At the DFT (r2SCAN) level, the (10$\bar{1}$0) face of Al$_7$C$_3$N$_3$ (space group P6$_3$mc) (top layer Al$_4$CN$_2$, then Al$_6$C$_4$N$_2$) shows an azimuthally averaged tensile surface stress of -0.1 N/m.